PBEsol predicts that KCaTa2O6 (Fm-3m) (on the lattice of KBaTa2O6) has a K_0 of 176 GPa.
LDA predicts that CI3F3Ge (C2/m) (on the lattice of CI3F3Si) has a calculated direct gap E_g,dir of 1.609 eV.